HSE06 run on Cu4ZrS4 in I-42m, (001) surface, 16.0 Å film finished: E_vac − E_VBM = 6.64 eV